Relaxed structures from a DFT study of an O vacancy near the interface of SiO2 on the polar faces of Al0.25Ga0.75N

They can include metastable forms and reference structures, such as a clean host or a free molecule. Learned potentials proposed many of the starting structures, and made any amorphous part.

A periodic cell (Al40Ga118H12N150O145Si66, charge +1, net moment 1 μB), relaxed in HSE06:
531
Lattice="11.0371 11.4701 0 -11.9201 11.4701 0 0.8757 -0.6175 24.9292" pbc="T T T"
N -2.986 7.193 0.489
N -9.176 8.84 0.463
N 2.288 8.849 0.457
N -3.427 18.652 0.484
N -6.852 11.069 0.607
N 4.621 11.066 0.593
N -2.079 4.165 0.68
N 3.288 5.724 0.726
N 0.157 6.449 0.718
N -6.055 7.943 0.7
N 5.415 7.939 0.688
N -2.519 15.633 0.698
N 5.795 16.37 0.744
N 2.855 17.19 0.73
N -0.279 17.92 0.722
N 7.785 10.322 0.843
N -5.685 16.372 0.759
N -1.161 21.038 0.85
N -1.107 1.137 0.931
N 1.032 3.394 0.857
N -0.732 9.573 0.864
N -3.697 10.343 0.862
N -10.041 11.876 0.88
N 1.434 11.895 0.897
N -1.553 12.612 0.947
N -4.7 13.383 0.888
N 6.779 13.38 0.866
N 0.59 14.872 0.869
N -7.792 14.17 0.972
N 3.69 14.171 0.959
Ga -3.453 5.417 1.244
Ga -1.188 7.72 1.24
Ga -7.384 9.306 1.233
Ga 4.088 9.306 1.218
Ga -1.629 19.188 1.238
Ga -0.329 4.702 1.343
Ga 1.916 7.04 1.274
Ga -4.26 8.527 1.314
Ga 7.216 8.514 1.301
Al -10.425 10.061 1.301
Al 1.044 10.075 1.296
Ga 6.351 11.558 1.345
Ga -8.177 12.322 1.327
Ga 3.304 12.324 1.32
Ga -3.894 16.886 1.256
Ga 1.482 18.504 1.282
Ga -2.469 2.4 1.4
Ga 2.783 3.982 1.435
Al 5.012 6.182 1.381
Al 9.486 10.857 1.437
Ga -5.131 11.567 1.375
Ga -2.913 13.872 1.421
Ga 2.346 15.449 1.438
Ga -0.769 16.176 1.355
Al 4.578 17.65 1.384
Al 0.592 1.654 1.464
Al -1.995 10.866 1.457
Al 0.145 13.137 1.478
Ga -6.016 14.65 1.514
Ga 5.466 14.648 1.501
N -3.448 5.46 3.236
N -1.208 7.728 3.218
N -7.375 9.235 3.233
N 4.102 9.234 3.22
N 1.098 9.991 3.211
N -3.889 16.928 3.244
N -1.648 19.199 3.219
N 0.66 21.457 3.215
N 0.627 1.649 3.326
N -0.313 4.697 3.286
N 5.001 6.227 3.281
N 1.969 7.021 3.259
N -4.323 8.495 3.262
N 7.154 8.489 3.25
N -2.038 10.804 3.326
N 9.443 10.799 3.311
N -5.151 11.568 3.319
N 6.329 11.566 3.296
N -8.197 12.33 3.3
N 3.283 12.335 3.292
N 0.181 13.127 3.337
N 8.528 13.884 3.342
N -0.754 16.173 3.298
N 4.562 17.699 3.285
N 1.53 18.493 3.267
N 2.803 4.007 3.367
N -2.951 13.887 3.362
N -6.015 14.685 3.423
N 5.465 14.686 3.412
N 2.365 15.481 3.371
Ga 1.027 3.445 3.944
Ga -2.093 4.219 3.918
Al 3.258 5.758 3.912
Ga 0.162 6.488 3.872
Ga -2.97 7.229 3.891
Al -6.058 7.997 3.873
Al 5.418 7.996 3.862
Al 2.381 8.766 3.883
Ga -0.699 9.508 3.865
Ga -3.824 10.282 3.922
Ga 7.653 10.279 3.904
Ga -6.909 11.026 3.931
Ga 4.571 11.027 3.913
Ga -9.973 11.801 3.886
Ga 1.507 11.807 3.877
Ga -1.6 12.606 3.935
Ga 9.877 12.603 3.917
Ga 3.679 14.136 3.947
Ga -2.532 15.692 3.93
Al -5.605 16.456 3.923
Al 5.876 16.455 3.919
Al 2.819 17.232 3.92
Ga -0.276 17.963 3.883
Ga -3.412 18.7 3.889
Al 1.942 20.236 3.896
Ga -1.14 20.977 3.868
Ga -4.715 13.355 3.977
Ga 6.764 13.351 3.959
Ga -7.803 14.135 3.95
Ga 0.588 14.921 3.953
N 3.229 5.763 5.815
N 0.185 6.458 5.845
N -2.961 7.253 5.843
N -6.069 8.036 5.788
N 5.41 8.032 5.774
N 2.401 8.745 5.81
N -0.706 9.519 5.813
N -9.985 11.811 5.836
N 1.494 11.819 5.823
N -5.6 16.451 5.819
N 5.878 16.453 5.815
N 2.786 17.244 5.826
N -3.404 18.723 5.841
N 1.961 20.22 5.827
N -1.145 20.99 5.821
N 0.993 3.452 5.875
N -2.042 4.223 5.865
N -3.861 10.316 5.878
N 7.613 10.314 5.86
N -6.885 11.012 5.896
N 4.592 11.015 5.877
N -1.605 12.595 5.867
N 9.871 12.593 5.85
N -4.734 13.319 5.911
N 6.743 13.317 5.894
N -7.81 14.127 5.888
N 3.669 14.133 5.886
N 0.553 14.928 5.882
N -2.481 15.697 5.877
N -0.25 17.935 5.86
Al -0.3 4.704 6.443
Al 1.925 6.989 6.419
Ga -1.179 7.745 6.444
Al 4.139 9.261 6.443
Ga 1.056 10.039 6.447
Ga -2.052 10.791 6.436
Ga 9.417 10.793 6.421
Ga 8.532 13.876 6.441
Al 1.487 18.471 6.445
Ga -1.625 19.213 6.447
Ga 0.607 1.632 6.455
Ga 2.779 3.966 6.454
Ga -3.405 5.47 6.508
Ga 5.007 6.256 6.5
Ga -4.307 8.512 6.494
Ga 7.168 8.513 6.486
Al -7.34 9.26 6.466
Al -5.159 11.566 6.485
Al 6.316 11.565 6.47
Ga -8.22 12.321 6.478
Ga 3.257 12.322 6.467
Ga 0.173 13.105 6.46
Ga -2.943 13.879 6.454
Ga -6.029 14.667 6.49
Ga 5.452 14.667 6.483
Ga 2.339 15.444 6.456
Al -0.738 16.18 6.453
Ga -3.848 16.943 6.513
Ga 4.568 17.726 6.508
Ga 0.616 21.504 6.469
N -0.299 4.675 8.327
N 1.929 6.969 8.325
N -0.736 16.157 8.337
N 0.638 1.588 8.396
N 2.812 3.923 8.392
N -1.206 7.767 8.389
N -7.306 9.235 8.39
N 4.174 9.236 8.358
N 1.064 10.1 8.419
N -2.047 10.78 8.371
N 9.413 10.783 8.353
N -5.166 11.586 8.381
N 6.307 11.586 8.364
N -8.245 12.364 8.432
N 3.229 12.368 8.419
N 0.206 13.065 8.403
N -2.948 13.866 8.374
N 8.525 13.86 8.359
N -6.059 14.703 8.447
N 5.42 14.706 8.439
N 2.369 15.411 8.392
N 1.493 18.467 8.366
N -1.659 19.231 8.391
N -3.451 5.445 8.46
N 5.056 6.249 8.496
N -6.421 6.254 8.503
N -4.345 8.484 8.46
N 7.127 8.482 8.451
N -3.894 16.916 8.465
N 0.622 21.563 8.465
Ga 0.118 6.468 8.928
Ga 2.385 8.765 8.911
Ga 9.856 12.58 8.947
Al -7.804 14.152 8.948
Al 3.671 14.158 8.931
Ga -0.323 17.949 8.947
Ga 1.029 3.4 9.015
Ga -2.069 4.167 8.996
Ga 3.273 5.689 9.03
Ga -0.719 9.535 9.029
Ga -3.827 10.289 8.982
Ga 7.636 10.288 8.979
Ga -6.919 11.046 9.036
Ga 4.553 11.048 9.013
Al -9.965 11.872 9.011
Al 1.515 11.858 9.014
Ga -1.611 12.585 8.951
Ga -4.716 13.387 9.018
Ga 6.758 13.383 9.009
Ga 0.592 14.879 9.02
Ga -2.506 15.648 9.006
Ga 2.834 17.17 9.049
Ga 1.961 20.247 8.988
Ga -1.199 21.004 9.011
Ga -2.964 7.234 9.089
Al 5.417 8.011 9.145
Al -5.605 16.424 9.136
Al 5.873 16.427 9.136
Ga -3.422 18.707 9.098
Al -6.051 8.009 9.163
N 9.847 12.589 10.849
N -7.832 14.186 10.792
N 3.636 14.203 10.768
N -2.047 4.099 10.903
N 0.158 6.489 10.853
N 2.352 8.703 10.865
N -3.789 10.293 10.899
N 7.664 10.288 10.895
N -1.615 12.599 10.855
N -2.482 15.585 10.915
N -0.284 17.983 10.869
N 0.994 3.314 10.957
N 3.197 5.724 11.018
N -2.932 7.222 11.03
N -0.681 9.57 11.024
N -6.941 11.023 11.01
N 4.521 11.026 10.992
N -9.94 11.885 10.966
N 1.545 11.872 10.968
N -4.666 13.387 10.976
N 6.804 13.383 10.963
N 0.554 14.802 10.961
N 2.757 17.223 11.033
N -3.4 18.701 11.042
N 1.926 20.221 11.027
N -1.181 21.041 10.996
N -6.112 8.069 11.144
N 5.337 8.074 11.132
N -5.609 16.393 11.102
N 5.865 16.4 11.107
Al 1.874 6.96 11.182
Al 1.429 18.45 11.234
Ga 0.601 21.561 11.306
Ga 1.126 10.065 11.417
Al 0.532 1.559 11.526
Ga -0.285 4.67 11.486
Ga -2.047 10.841 11.484
Ga 9.386 10.844 11.509
Ga -5.131 11.584 11.502
Ga 6.332 11.58 11.504
Ga -8.113 12.455 11.504
Ga 3.361 12.472 11.491
Al 0.114 13.038 11.518
Al 8.572 13.839 11.532
Al -2.894 13.851 11.528
Ga -0.721 16.156 11.507
Ga 2.741 3.889 11.646
Ga -4.242 8.524 11.64
Ga -6.103 14.543 11.581
Ga 5.369 14.546 11.563
Ga 2.306 15.374 11.643
Ga -3.316 5.39 11.653
Ga -1.146 7.731 11.723
Ga 7.204 8.537 11.669
Al 3.953 9.341 11.681
Ga -3.763 16.867 11.667
Ga -1.613 19.211 11.725
Ga 4.97 6.216 11.793
Al -7.434 9.35 11.804
Ga 4.532 17.692 11.821
O 4.603 13.421 13.011
O 0.24 0.945 13.132
O -0.173 12.49 13.147
O -6.867 13.373 13.056
H 2.804 3.741 13.17
O -0.094 5.079 13.233
H -0.927 7.847 13.241
O 2.899 9.684 13.168
O -2.613 13.613 13.222
O 8.873 13.584 13.22
H 2.36 15.254 13.166
O -0.53 16.603 13.25
H -1.388 19.358 13.239
O -4.995 11.342 13.276
O 6.48 11.367 13.272
O -2.786 5.162 13.364
O -3.891 8.891 13.406
O 7.532 8.901 13.436
O -3.215 16.65 13.378
O -8.002 9.671 13.47
O 4.979 6.043 13.62
O -2.347 11.047 13.602
O 9.086 11.02 13.646
O 4.483 17.555 13.656
Si -3.899 10.394 13.932
Si 9.861 12.523 13.906
Si -1.599 12.571 13.891
Si 7.507 10.396 14.009
Si -1.391 5.132 14.165
Si -1.825 16.671 14.188
Si 4.711 13.632 14.635
O 3.16 7.554 14.671
Si 3.117 9.161 14.718
Si -6.709 13.671 14.657
O -5.616 14.891 14.71
O 5.891 14.754 14.848
Si 4.124 6.282 14.962
Si -8.139 9.245 15.034
O 4.573 9.732 15.062
O 3.239 14.078 15.135
Si 3.739 17.714 15.076
O 2.968 19.127 15.104
O -1.279 3.906 15.207
O 3.075 5.068 15.237
O -1.393 6.436 15.153
O -8.173 14.008 15.247
O 2.56 16.599 15.247
O -1.851 17.996 15.154
O -1.703 15.462 15.251
O -1.312 12.883 15.445
O -0.843 1.364 15.451
O -4.334 10.491 15.496
O 5.059 12.322 15.489
O 7.006 10.502 15.553
O -6.164 12.467 15.637
O 1.182 3.11 15.665
O -9.515 9.601 15.846
O 0.706 14.623 15.801
O -4.241 17.101 15.828
Si 2.705 3.623 15.851
O -3.713 5.4 15.917
O 2.014 9.538 15.85
O -6.902 9.933 15.886
Si 5.435 10.811 15.89
Si 2.247 15.129 15.851
Si -0.384 2.842 15.989
Si -0.871 14.349 16.031
Si -4.865 15.591 15.974
Si -5.728 10.998 16.079
Si 6.696 15.36 16.125
Si -2.546 6.514 16.258
O 5.022 6.556 16.326
Si -2.998 18.107 16.265
O -6.342 6.29 16.415
O -2.878 8.123 16.415
O -0.48 9.386 16.442
O 8.665 8.226 16.557
O -3.819 14.527 16.576
O -0.985 21.123 16.633
O 7.757 14.299 16.722
Si -1.931 9.228 17.13
Si 1.01 9.298 17.108
O -6.028 15.722 17.098
Si 0.548 20.87 17.141
O -2.655 10.693 17.272
O 5.587 15.51 17.301
O 2.906 3.72 17.433
Si 9.499 9.365 17.366
O 4.985 10.572 17.413
O 2.617 15.183 17.401
O -0.808 2.919 17.56
O -1.416 14.35 17.58
Si 5.553 5.737 17.651
O -2.001 6.103 17.725
O 8.571 10.659 17.689
O -2.508 17.52 17.695
Si 5.199 17.005 17.773
O 1.156 7.876 17.907
O -5.294 11.037 17.855
O 0.657 19.414 17.897
Si -3.001 14.359 17.958
Si -2.359 2.83 18.068
O -10.053 10.542 18.236
O 1.231 10.494 18.195
Si -3.602 11.337 18.395
O -4.525 6.136 18.546
O 6.888 6.208 18.498
O -3.464 12.912 18.554
O 4.336 5.611 18.692
O -1.636 8.847 18.674
Si -6.896 10.937 18.742
Si 3.087 4.584 18.763
Si 2.669 15.991 18.775
O 4.002 16.915 18.846
O -1.955 20.367 18.848
Si -3.001 5.656 18.918
O 8.47 12.96 18.917
O 1.413 17.003 18.889
Si -3.524 17.148 18.898
O -2.828 4.051 19.032
O 1.769 5.484 19.037
Si 4.905 11.041 18.954
Si 8.01 11.428 19.026
O -3.435 15.515 19.017
O 4.007 12.39 19.1
O -7.188 12.442 19.248
Si 0.962 18.514 19.236
Si 1.39 7.038 19.299
O 6.439 11.365 19.302
Si 1.013 10.994 19.734
O 3.424 3.436 19.841
O -6.934 9.693 19.793
O 4.277 9.819 19.83
O -3.235 10.594 19.786
Si -10.212 11.075 19.765
O 2.212 1.134 19.923
O 2.728 14.805 19.853
O 2.668 7.703 20.027
Si -1.79 9.812 19.967
O 1.583 12.482 20.003
O 2.208 19.252 19.97
O -0.587 10.897 20.058
Si 3.032 13.24 20.097
Si -8.275 13.348 20.135
Si 10.001 9.799 20.202
O 11.233 10.846 20.241
O -2.972 17.86 20.235
O -0.309 18.312 20.246
O -2.528 6.368 20.273
O 0.086 7.021 20.285
O 8.685 10.704 20.309
Si -8.171 9.049 20.713
Si 3.141 9.081 20.72
O 1.819 10.029 20.751
O -9.256 10.24 20.76
Si -1.344 7.165 21.025
Si -1.715 18.526 21.023
O -1.734 8.745 21.162
O -1.842 20.116 21.305
O 3.809 13.301 21.509
O -7.595 13.389 21.581
O -6.102 11.243 22.1
O 5.343 11.225 22.101
O -7.822 8.622 22.23
O 3.575 8.715 22.247
O -1.839 17.898 22.542
O -1.384 6.555 22.553
Si -6.658 12.639 22.639
Si 4.771 12.627 22.597
O 5.355 4.21 23.24
O 6.14 8.642 23.162
O -5.348 8.653 23.179
O 4.924 15.71 23.213
O -0.026 4.33 23.276
O 1.54 7.327 23.269
O -0.439 15.759 23.303
O 1.135 18.778 23.259
O -1.24 1.936 23.375
O -2.705 4.1 23.378
O 2.755 4.715 23.352
O -4.075 6.283 23.402
O 7.396 6.265 23.4
O -5.475 13.428 23.409
O -1.71 13.399 23.391
O 5.953 13.434 23.359
O -3.137 15.58 23.402
O 2.326 16.177 23.358
O 1.569 0.86 23.51
O 4.671 6.625 23.545
Ga 6.018 10.379 23.53
O 1.109 12.368 23.534
O 8.747 8.332 23.558
O -2.768 8.364 23.594
Si 2.671 8.402 23.575
Ga -5.447 10.39 23.55
O -1.136 10.359 23.631
O 10.338 10.356 23.621
O -3.706 10.93 23.577
O 7.763 10.907 23.584
O 4.231 18.105 23.572
Si 2.285 19.835 23.566
Ga 1.194 5.584 23.692
Si -2.525 6.784 23.683
O -9.425 9.858 23.661
O 1.97 9.88 23.716
Ga -4.901 15.212 23.746
Ga 6.571 15.197 23.72
Ga 0.764 17.039 23.7
Si -2.964 18.215 23.668
Si -1.27 3.478 23.791
Si 6.145 7.244 23.841
O -7.766 12.104 23.769
O 3.685 12.108 23.761
Si -1.708 14.941 23.812
Ga -0.184 0.596 23.881
Si 4.204 5.091 23.853
Si -5.327 7.252 23.856
Ga -0.636 12.073 23.898
Si 3.771 16.562 23.859
Si -2.608 9.883 24.025
Si 8.87 9.857 24.003
Si -9.185 11.402 24.055
Si 2.266 11.426 24.073
H 1.94 2.758 24.763
H 0.089 9.061 24.774
H -3.864 12.736 24.794
H 7.618 12.731 24.772
H 1.491 14.231 24.775
H -0.335 20.517 24.759
H -6.818 13.593 24.89
H 4.66 13.589 24.875
